DFT results

Fe3GaAl2 (space group P4/mmm) by PET-OMat-S (machine-learned potential) -> lowest optical phonon frequency at Γ (imaginary shown as negative) 145.2 cm⁻¹
Pt5Ni4Cu (space group P4/mmm) by PBEsol -> lowest optical phonon frequency at Γ (imaginary shown as negative) 46.18 cm⁻¹
Mg2RuGa (space group P63/mmc) by PET-OMAD-S (machine-learned potential) -> lowest optical phonon frequency at Γ (imaginary shown as negative) 82.97 cm⁻¹
FeCoNi3 (space group I4mm) by MEAM (force field) -> lowest optical phonon frequency at Γ (imaginary shown as negative) 104.2 cm⁻¹
Y2Pt6Si (space group C2/m) by PET-MAD-S 1.6 (machine-learned potential) -> lowest optical phonon frequency at Γ (imaginary shown as negative) 56.36 cm⁻¹
Ca2LaNi (space group P4mm) by MACE-MPA-0 (machine-learned potential) -> lowest optical phonon frequency at Γ (imaginary shown as negative) 48.50 cm⁻¹
CsBaIrH6 (space group F-43m) by vdW-DF -> lowest optical phonon frequency at Γ (imaginary shown as negative) 68.62 cm⁻¹
Ni3GeSe4 (space group I-42m) by PBEsol -> lowest optical phonon frequency at Γ (imaginary shown as negative) 62.98 cm⁻¹
Ga2AlP2Sb (space group Cm) by PBEsol -> lowest optical phonon frequency at Γ (imaginary shown as negative) 68.69 cm⁻¹
Ti6Co5Cu (space group Immm) by EAM (force field) -> lowest optical phonon frequency at Γ (imaginary shown as negative) 29.91 cm⁻¹
BiIn3Te6 (space group P21/m) by rVV10 -> lowest optical phonon frequency at Γ (imaginary shown as negative) 17.04 cm⁻¹
Ca4In2O (space group I4_1/amd) by SevenNet-0 (machine-learned potential) (remark: doubtful: it relaxed to a cell whose proportions differ from the given one's by over 8%) -> lowest optical phonon frequency at Γ (imaginary shown as negative) 41.51 cm⁻¹
Zr2TiZn3 (space group P4/mmm) by PET-MAD-S 1.6 (machine-learned potential) -> lowest optical phonon frequency at Γ (imaginary shown as negative) 94.58 cm⁻¹
AgCu2Al (space group Pmmn) by PET-OMat-S (machine-learned potential) -> lowest optical phonon frequency at Γ (imaginary shown as negative) 93.30 cm⁻¹
Y2ScGe2 (space group P4/mbm) by PBEsol -> lowest optical phonon frequency at Γ (imaginary shown as negative) 98.18 cm⁻¹
ordered InTe0.5S0.5 (space group Pmn2_1) by PET-MAD-S 1.6 (machine-learned potential) (remark: doubtful: it relaxed to a cell whose proportions differ from the given one's by over 8%) -> lowest optical phonon frequency at Γ (imaginary shown as negative) 32.92 cm⁻¹
Ti2NbMo3 (space group Amm2) by PBEsol -> lowest optical phonon frequency at Γ (imaginary shown as negative) 125.2 cm⁻¹
TiTaWAl (space group F-43m) by EAM (force field) -> lowest optical phonon frequency at Γ (imaginary shown as negative) 123.8 cm⁻¹
Ti2NbVO8 (space group Imm2) by PBEsol -> lowest optical phonon frequency at Γ (imaginary shown as negative) 44.66 cm⁻¹
HgZn4SeTe4 (space group R3m) by PET-OMat-S+D3(BJ) (machine-learned potential) -> lowest optical phonon frequency at Γ (imaginary shown as negative) 21.05 cm⁻¹
MoPd12 (space group Im-3) by PET-OMat-S (machine-learned potential) -> lowest optical phonon frequency at Γ (imaginary shown as negative) 80.05 cm⁻¹
SrPtWO6 (space group P312) by PBEsol -> lowest optical phonon frequency at Γ (imaginary shown as negative) 95.62 cm⁻¹
ordered CdS0.6Te0.4 (space group R3m) by PBEsol -> lowest optical phonon frequency at Γ (imaginary shown as negative) 21.45 cm⁻¹
CuGa2AsTe2 (space group I-4m2) by PBEsol -> lowest optical phonon frequency at Γ (imaginary shown as negative) 50.71 cm⁻¹